- pristine Mo(110), reaction Ru(EtCp)2 → C14H17Ru* + H* (by C-H scission; Ru(EtCp)2 = bis(ethylcyclopentadienyl)ruthenium) at a full inhibitor layer of bis(dimethylamino)dimethylsilane (bound by SiMe2(NMe2)2 → SiC6H17N2* + ½ H2; 2.0 per nm²), 1.54 nm² cell: r2SCAN+rVV10 (remark: not checked against measurements; the inhibitors move aside, over an unknown barrier) reaction energy to the adsorbed products, relative to the separated reactants -0.93 eV
- beta-Si3N4, Au interstitial defect, charge -2, spin 1/2, about Cs symmetry, nucleus: Si with 4 N at 1.68 to 1.74 Å, 5.54 Å from the atom with the most spin: PBEsol on HSE06 geometries (remark: this charge is never the stable one) net unpaired spin inside the atomic Voronoi polyhedron 0.005 electrons
- Si(100)-(2×1) with two F atoms per dimer, one at each end, N atom (bonded to H and 2 C, and to Si of the surface) of intact adsorbed HNMe2, coverage 0.85 per nm²: r2SCAN ΔSCF on r2SCAN+rVV10 geometries (remark: not checked against measurements) core-level N 1s binding-energy shift (relative to N bonded to H and 2 C in gaseous HNMe2) 1.54 eV, initial-state part of the N 1s shift (relative to N bonded to H and 2 C in gaseous HNMe2) 4.05 eV, final-state (screening) part of the N 1s shift (relative to N bonded to H and 2 C in gaseous HNMe2) -2.51 eV
- wurtzite GaN, Hf replacing Ga, charge +1, no free-carrier scattering, 1e20 defects/cm³: HSE06 (partly with r2SCAN force constants) + T-matrix and Boltzmann transport (remark: the same calculation in r2SCAN missed its lab check on dopants that give free carriers; the defect's scattering is probably a little low; from a small supercell, whose images affect the defect strongly) mean phonon-defect scattering rate at 1 THz (force-constant perturbation only) 0.067 ns⁻¹, mean phonon-defect scattering rate at 1.5 THz (force-constant perturbation only) 0.34 ns⁻¹, mean phonon-defect scattering rate at 2 THz (force-constant perturbation only) 1.1 ns⁻¹, mean phonon-defect scattering rate at 3 THz (force-constant perturbation only) 6.5 ns⁻¹, mean phonon-defect scattering rate at 4 THz (force-constant perturbation only) 28 ns⁻¹, mean phonon-defect scattering rate at 6 THz (force-constant perturbation only) 13 ns⁻¹
- fcc Ir(111)/TaC(001)/fcc Ir(111) junction with 4 atomic layers of rock-salt TaC, listed from the bottom up, matched at 15:10:15 surface cells, strained by up to 2.4%, each crystal's close-packed rows turned from the last one's by 4° then 4°, the two leads aligned: LAK + Landauer transport (remark: the same calculation in r2SCAN missed its lab check on sharp joins of pure metals; an idealized interface) specific resistance 3.34 fΩ m², 1 − T̄ (T̄ = mean electron transmission probability) 86.0 %, area-normalised Landauer conductance, G/A 0.2575 ×10¹⁵ S/m²
- WF6 on fluorinated m-HfO2(001) (7.6 bridging F/nm²), coverage 0.95 per nm², intact: RPBE-D3//r2SCAN+rVV10 (remark: not checked against measurements; one of several forms of this termination; the surface is metastable, as it has a lower form) adsorbate binding energy E_b (more negative = stronger binding) -0.32 eV
- Al1 N2 Ti1 [I4_1/amd], diffusion of N-site Zn via N vacancies, an ordered alloy: PBEsol on r2SCAN geometries (remark: not checked against measurements; activation energies built on it missed their lab check) migration barrier in all three dimensions 3.18 eV, energy of the highest solute–vacancy exchange transition state above the lowest-energy solute–vacancy pair 0.83 eV
- gas-phase dissociative ionization e⁻ + Ir(CO)(CNMe) → Ir(CO) + CNMe⁺ + 2 e⁻, CNMe: methyl isocyanide: PBE0-D3(BJ)//ωB97X-D3(BJ) (remark: not checked against measurements) thermochemical threshold at 0 K 13.65 eV
- amorphous oxide with a metal composition of In:Ga:Zn = 1:4:1, O atom (bonded to 1 In and 2 Ga at 1.96 to 2.22 Å), defect-free, quenched sample 1: HSE06 on r2SCAN geometries (remark: such values missed their lab check; a learned potential made the glass) ¹⁷O quadrupole coupling C_Q (eQV_zz/h) 4.36 MHz
- amorphous oxide with a metal composition of In:Ga:Zn = 2:3:1, O atom (bonded to 2 In and 1 Ga; 2.52 Å from the defect) at interstitial H (charge +1; as a hydroxyl; nearest metals Ga at 2.4 Å, Zn at 2.8 Å, In at 2.8 Å, In at 3.4 Å and In at 3.5 Å): r²SCAN (remark: such values missed their lab check; a learned potential made the glass) ¹⁷O quadrupole coupling C_Q (eQV_zz/h) 3.69 MHz, η_Q 0.55
- gaseous FeO(OH)2⁺, quartet, cation of: dihydroxooxoiron: ωB97M-V//ωB97X-D3(BJ) (remark: a ground state's spin is unsure; spin-contaminated) quartet-to-sextet electronic energy change 0.33 eV
- Al3 Ni1 [Pnma], vacancy on the Al sublattice, site of multiplicity 8 and symmetry 1: RPBE + dilute-defect thermodynamics (remark: the same calculation in r2SCAN missed its lab check on diffusion in compounds) E_f^eff (300 °C, stoichiometric) 1.41 eV, apparent defect formation energy at 300 °C, 0.2 at.% excess Al 1.73 eV, apparent defect formation energy at 300 °C, 0.2 at.% excess Ni 1.17 eV
- amorphous In-Ga oxide (In:Ga = 1:5), In atom (neighbours O at 2.13, 2.13, 2.18, 2.20, 2.21 and 2.64 Å; nearest metal Ga at 3.04 Å), defect-free, quenched sample 2: HSE06 ΔSCF on r2SCAN geometries (remark: not checked against measurements; a learned potential made the glass) In 3d chemical shift in binding energy, referenced to the average of all In sites in the defect-free film 0.39 eV
- beta-Ga2O3 [C2/m], Na replacing Ga, charge -1, spin 1/2, on the Ga site with 6 O at a mean 2.00 Å, about C1 symmetry, nucleus: Ga with 6 O at 1.94 to 2.07 Å, 4.45 Å from the atom with the most spin: DD-PBE0 on HSE06 geometries (remark: the isotropic part lacks core polarization) isotropic hf interaction constant a of ⁶⁹Ga -5.71 MHz, ⁶⁹Ga anisotropic hyperfine parameter b (A∥ = a + 2b) 0.74 MHz
- amorphous In-Ga-Zn oxide (In:Ga:Zn = 1:2:1), O atom (neighbours Ga at 1.88 Å (which has 4 O), Ga at 1.93 Å (4 O), In at 2.11 Å (6 O), In at 2.51 Å (6 O); 2.37 Å from the defect) at an O vacancy holding one H (charge -1; as H on metal; the missing O was bonded to 1 In and 2 Ga; nearest metals In at 1.6 Å, Ga at 1.7 Å, Ga at 2.0 Å, Zn at 3.4 Å and In at 3.8 Å): r2SCAN ΔSCF (remark: not checked against measurements; a learned potential made the glass; metals trap two of the electrons, and in HSE06 such forms are almost never as stable as charge +1; without the cell's charged background, about 0.2 eV higher per unit of positive charge) O 1s chemical shift in binding energy, referenced to the average of all O sites in the defect-free film -0.47 eV
- a-Al2O3 with a surface OH coverage of 7.2 per nm², reaction O-H* + Ru(tmm)(CO)3 → O-Ru(CO)3(tmm·H)* (Ru(tmm)(CO)3 = tricarbonyl(trimethylenemethane)ruthenium) at a full inhibitor layer of acetic acid (bound by AcOH + OH* → C2H3O2* + H2O; 5.4 per nm²), 1.11 nm² cell, gas at 10 Pa: transition-state theory on optB88-vdW//r2SCAN+rVV10 (remark: not checked against measurements; a surface atom is drawn up, over an unknown barrier; from a constrained structure, not a true saddle; one patch of a glass that a learned potential made; the final products' energy is unknown; the reference layer relaxed to a lower form; the slab has a lower form; with estimated vibrations) log10 of the net turnover frequency in s⁻¹ at 150 °C, neglecting competing reactions -40.2, log10 of the net turnover frequency in s⁻¹ at 250 °C, neglecting competing reactions -32.8, log10 of the net turnover frequency in s⁻¹ at 350 °C, neglecting competing reactions -27.8